Crystal & Symmetry & System & Functional & Result \\
\hline
V3ZrS5Te3 & P3m1 & - & HSE12s & highest spin magnetic moment among all atomic sites 1.796 Bohr magnetons \\
CrRh$_{2}$Sn & No. 139 & uniaxially strained by +1% along [110] & HSE03 & cell volume per atom 15.2 Å3/atom \\
LaLu3O6 & Pmn21 & +1% biaxial strain in the (100) plane & r²SCANh & calculated minimum direct band gap 3.803 eV \\
Ga$_{4}$PAsSb$_{2}$ & No. 25 & - & SevenNet-l3i5 (machine-learned potential) & softest optical mode frequency at q = 0 (negative if unstable) 51.43 cm-1 \\